First-principles data

1. MgFeAlO4 in P4122: r2SCAN+U √⟨u²⟩ per Cartesian component for Mg at 298 K 0.067 Å, √⟨u²⟩ per Cartesian component for Fe at 298 K 0.063 Å, √⟨u²⟩ per Cartesian component for Al at 298 K 0.060 Å, √⟨u²⟩ per Cartesian component for O at 298 K 0.066 Å
2. Ce2RhIn8 in P4/mmm: r²SCAN √⟨u²⟩ per Cartesian component for Ce at 298 K 0.077 Å, √⟨u²⟩ per Cartesian component for Rh at 298 K 0.081 Å, √⟨u²⟩ per Cartesian component for In at 298 K 0.100 Å
3. half-Heusler VCoSn in F-43m: r²SCAN √⟨u²⟩ per Cartesian component for V at 298 K 0.070 Å, √⟨u²⟩ per Cartesian component for Co at 298 K 0.069 Å, √⟨u²⟩ per Cartesian component for Sn at 298 K 0.069 Å
4. PbFCl-type BaHCl: r²SCAN √⟨u²⟩ per Cartesian component for Ba at 298 K 0.104 Å, √⟨u²⟩ per Cartesian component for H at 298 K 0.167 Å, √⟨u²⟩ per Cartesian component for Cl at 298 K 0.127 Å
5. CoInTiS3 in P21/m: r2SCAN+rVV10 √⟨u²⟩ per Cartesian component for Co at 298 K 0.109 Å, √⟨u²⟩ per Cartesian component for In at 298 K 0.184 Å, √⟨u²⟩ per Cartesian component for Ti at 298 K 0.097 Å, √⟨u²⟩ per Cartesian component for S at 298 K 0.104 Å
6. wurtzite InN in P63mc: r²SCAN √⟨u²⟩ per Cartesian component for In at 298 K 0.071 Å, √⟨u²⟩ per Cartesian component for N at 298 K 0.076 Å
7. BiAlRhO6 in P-31c: r²SCAN √⟨u²⟩ per Cartesian component for Bi at 298 K 0.057 Å, √⟨u²⟩ per Cartesian component for Al at 298 K 0.064 Å, √⟨u²⟩ per Cartesian component for Rh at 298 K 0.051 Å, √⟨u²⟩ per Cartesian component for O at 298 K 0.074 Å
8. Na2PbI4 in Cmmm: r2SCAN+rVV10 √⟨u²⟩ per Cartesian component for Na at 298 K 0.181 Å, √⟨u²⟩ per Cartesian component for Pb at 298 K 0.154 Å, √⟨u²⟩ per Cartesian component for I at 298 K 0.156 Å